Task: estimate the PBE0-D3(BJ) result for the gas-phase reaction Ru(OAc)3 → Ru(OAc)2 + OAc.
Answer: Ru-O bond length to the leaving ligand in the reactant 2.062 Å, total Mayer-Wiberg bond order to the leaving ligand 0.86, Bader charge of the leaving ligand in the reactant -0.53 e and electronic bond dissociation energy without fragment relaxation 443 kJ/mol